Simulation summary

zircon-type HfSiO4, Re dopant on a Hf site / HSE06 / dNN(Re–O) at q = -3 2.15 Å / distance of the Re atom from the lattice site, charge -3 0.65 Å
orthorhombic PbZrO3, Re dopant on a Pb site, 4h site, CN = 8 (O), d_avg = 2.73 Å / r2SCAN / dNN(Re–O) at q = +2 2.03 Å / distance of the Re atom from the lattice site, charge +2 0.61 Å / dNN(Re–O) at q = 0 2.01 Å / distance of the Re atom from the lattice site, charge 0 1.32 Å / dNN(Re–O) at q = -1 2.08 Å / distance of the Re atom from the lattice site, charge -1 1.82 Å
α-Ga2O3, Re dopant on a Ga site / HSE06 / dNN(Re–O) at q = +1 1.99 Å / distance of the Re atom from the lattice site, charge +1 0.09 Å